Compound & Space group & Theory & Result \\
\hline
RbNbO3 & R3m & GGA-PBEsol & lowest zone-center optical phonon frequency (negative if imaginary) 161.2 cm^-1 \\
TlBa2AgI6 & R3 & r²SCAN & static relative permittivity 9.5 \\